Simulation summary

Task: estimate the rev-vdW-DF2 result for the (11-20) surface of KSrSb [P63/mmc] (11.5 Å film) (remark: doubtful: the gap is so narrow that the bands may be crossed or inverted).
Answer: calculated lowest direct band-gap energy E$_{dir}$ 0.033 eV

Task: estimate the PBEsol result for InCdLiSe$_{3}$ [Cm].
Answer: formation energy -0.74 eV atom⁻¹

Task: estimate the PBEsol result for the (100) surface of TiRuSi [Pnma] (9.0 Å film).
Answer: work function φ 4.76 eV

Task: estimate the PBEsol result for the neutral gallium self-interstitial ($\mathrm{Ga_{i}}$) in AlGa$_{6}$InN$_{8}$ [F$\bar{4}$3m] (32-atom cell).
Answer: calculated largest gap near E$_{F}$ 0.909 eV and calculated energy gap between occupied and unoccupied states 0.000 eV